| Formula | Space group | Case | Theory | Remark | Result |
|---|---|---|---|---|---|
| Ba2ZnIn | Fm-3m | (110) surface, 8.7 Å film | AM05 | - | work function φ 1.71 eV |
| SnGe4S2Te3 | Cm | neutral S antisite on the Ge site (site 1 of 4), 30 atoms per supercell | PBEsol | - | calculated energy of the lowest unoccupied state relative to the highest occupied state 0.000 eV |
| Ca2Zn3Ge | Pmc21 | (110) surface, 3.8 Å film | PBEsol | - | electronic density of states near the Fermi level (within about 0.2 eV) 0.935 states/eV per atom |
| CaMgP2Se6 | R3 | sheet, 2 layers | HSE06+D3 | - | calculated smallest direct gap 3.163 eV |
| LaCu2GaGe | P4/nmm | - | HISS | - | electronic density of states near the Fermi level (within about 0.2 eV) 0.319 states/eV per atom |
| Ag3PTe4 | Pmn21 | (100)-oriented surface, film 13.0 angstroms in thickness | HSE06 | - | E_vac − E_VBM 4.84 eV |
| BaAuIn3 | I4mm | (100)-oriented surface, film 7.1 angstroms in thickness | HSE06 | doubtful | electronic density of states near the Fermi level (within about 0.2 eV) 0.428 states/eV per atom |
| NpOSe | P4/nmm | Cl substituting for Se, 1 in 8 | PBEsol | - | substitution energy E_sub -0.95 eV |
| Nb3V3Mo6Si4 | P1 | - | TASK | - | electronic density of states near the Fermi level (within about 0.4 eV) 0.423 states/eV per atom |
| Sc3PdAg3O8 | C2/m | neutral Sc vacancy (site 1 of 2), 30 atoms per supercell | LDA | doubtful: the moment doesn't fit the electron count, so bands are partly filled on this k-mesh | total spin moment per cell 0.882 μ_B; maximum atom-resolved spin moment 0.109 μ_B |
| RbNaSe | P4/nmm | (100)-oriented surface, film 7.2 angstroms in thickness | HSE06 | - | E_vac − E_VBM 4.27 eV |
| Ga3AlP4 | I-42m | In replacing Ga (site 2 of 2), 1 out of 15 | r2SCAN+D3(BJ)-ATM | - | substitution energy E_sub 0.45 eV |